Calculated properties

Calculations on SiBr3CH3 on the Si-terminated (110) surface of Mo5Si3 with rev-vdW-DF2 (remark: an adsorbed state has a lower form, perhaps behind a barrier) yield a C-H bond length within the adsorbate of 1.10 Å, a C-Si bond length within the adsorbate of 1.86 Å and a Si-Br bond length within the adsorbate of 2.23 Å.